First-principles data

an extra Ag atom in amorphous SiO2 of ordinary density, built by bond switching, charge +1, mean over cells by DFT (r2SCAN) (remark: not checked against measurements; the glass is a bond-switching model) -> diffusion barrier for 10 Å of travel starting at the global-minimum site 0.58 eV
an As vacancy near the interface of Al2O3 on As-terminated In0.5Ga0.5As(001), 3.8 Å into the In0.5Ga0.5As from interface 1, the upper As-terminated (001) face of In0.5Ga0.5As against Al2O3, at a site bonded to 2 Ga + 2 In, Fermi level at the VBM of In0.5Ga0.5As, against grey As by DFT (r2SCAN) (remark: one site in one model; includes a wider rearrangement of the stack; not checked against measurements) -> defect formation energy in charge state +1 2.35 eV, defect formation energy in charge state 0 2.69 eV